Within r²SCAN, Fe2CoNi5 (Pbam, orthorhombic) is found to have a partial DOS of Fe 3d states at E_F per eV and Fe atom of 0.17, a partial DOS of Co 3d states at E_F per eV and Co atom of 0.36 and a partial DOS of Ni 3d states at E_F per eV and Ni atom of 0.35. TaNb4W3 (Pmna, orthorhombic) was studied in r²SCAN, where its partial DOS of Ta 5d states at E_F per eV and Ta atom equals 0.80, its partial DOS of Nb 4d states at E_F per eV and Nb atom equals 0.87 and its partial DOS of W 5d states at E_F per eV and W atom equals 0.65.